Calculated properties

Formula  Case  Method  Remark  Site-averaged initial-state O 1s CLBE shift relative to the same sites without the defect [eV]
a-InGaZnO (In:Ga:Zn = 1:1:2)  18 non-hydroxyl O atoms (those within 4 Å of the defect) at an O vacancy holding two H (charge +2; as one H on metal and a hydroxyl; the missing O was bonded to 1 Ga and 2 Zn; nearest metals Ga at 1.9 Å, Zn at 2.0 Å, Zn at 2.5 Å, Ga at 3.3 Å and Zn at 3.4 Å)  DFT (r2SCAN)  not checked against measurements; a learned potential made the glass; without the cell's charged background, about 0.2 eV higher per unit of positive charge  0.29
amorphous In-Ga-Zn oxide (In:Ga:Zn = 3:1:1)  12 non-hydroxyl O atoms (those within 4 Å of the defect) at interstitial H (charge +1; as a hydroxyl; nearest metals Zn at 2.2 Å, In at 2.4 Å, In at 2.6 Å, Ga at 2.6 Å and In at 2.9 Å)  DFT (r2SCAN)  not checked against measurements; a learned potential made the glass; without the cell's charged background, about 0.2 eV higher per unit of positive charge  0.16
amorphous indium-gallium oxide (1:5 In:Ga)  14 O atoms (those within 4 Å of the defect) at an O vacancy (charge +2; the missing O was bonded to 3 Ga; nearest metals Ga at 1.8 Å, Ga at 2.0 Å, Ga at 2.3 Å, Ga at 2.5 Å and Ga at 3.2 Å)  DFT (r2SCAN)  not checked against measurements; a learned potential made the glass; includes a lasting rearrangement of the glass; without the cell's charged background, about 0.2 eV higher per unit of positive charge  0.20
amorphous indium-zinc oxide (5:1 In:Zn)  11 non-hydroxyl O atoms (those within 4 Å of the defect) at interstitial H (charge -1; as a hydroxyl; nearest metals Zn at 2.3 Å, Zn at 2.6 Å, In at 2.7 Å, In at 2.7 Å and In at 3.0 Å)  DFT (r2SCAN)  not checked against measurements; a learned potential made the glass; it may ionize in a larger cell; metals trap two of the electrons, and in HSE06 such forms are almost never as stable as charge +1; includes a lasting rearrangement of the glass; without the cell's charged background, about 0.2 eV higher per unit of positive charge  0.10
a-InGaZnO (In:Ga:Zn = 1:4:1)  13 non-hydroxyl O atoms (those within 4 Å of the defect) at interstitial H (charge +1; as a hydroxyl; nearest metals Zn at 2.5 Å, Ga at 2.6 Å, In at 2.6 Å, Ga at 2.8 Å and Ga at 2.8 Å)  DFT (r2SCAN)  not checked against measurements; a learned potential made the glass; includes a lasting rearrangement of the glass; without the cell's charged background, about 0.2 eV higher per unit of positive charge  0.04
amorphous gallium-zinc oxide (1:1 Ga:Zn)  12 O atoms (those within 4 Å of the defect) at an O vacancy (charge +2; the missing O was bonded to 2 Ga and 1 Zn; nearest metals Ga at 3.0 Å, Zn at 3.0 Å, Ga at 3.0 Å, Ga at 3.0 Å and Ga at 3.7 Å)  DFT (r2SCAN)  not checked against measurements; a learned potential made the glass; includes a lasting rearrangement of the glass; without the cell's charged background, about 0.2 eV higher per unit of positive charge  0.24
amorphous In-Ga-Zn oxide (In:Ga:Zn = 3:2:1)  10 O atoms (those within 4 Å of the defect) at an O vacancy (charge 0; the missing O was bonded to 1 Ga and 3 Zn; nearest metals Zn at 1.6 Å, Ga at 1.7 Å, Zn at 2.3 Å, Zn at 2.5 Å and In at 3.2 Å)  DFT (r2SCAN)  not checked against measurements; a learned potential made the glass  0.06
a-InGaZnO (In:Ga:Zn = 2:3:1)  13 O atoms (those within 4 Å of the defect) at an O vacancy (charge 0; the missing O was bonded to 1 In, 1 Ga and 2 Zn; nearest metals Ga at 1.3 Å, Zn at 1.8 Å, Zn at 1.9 Å, In at 2.4 Å and In at 3.3 Å)  DFT (r2SCAN)  not checked against measurements; a learned potential made the glass  -0.17
amorphous In-Ga oxide (In:Ga = 1:2)  14 non-hydroxyl O atoms (those within 4 Å of the defect) at interstitial H (charge -1; as a hydroxyl; nearest metals Ga at 2.4 Å, In at 2.6 Å, Ga at 2.7 Å, Ga at 2.8 Å and Ga at 3.1 Å)  DFT (r2SCAN)  not checked against measurements; a learned potential made the glass; metals trap two of the electrons, and in HSE06 such forms are almost never as stable as charge +1; includes a lasting rearrangement of the glass; without the cell's charged background, about 0.2 eV higher per unit of positive charge  -0.05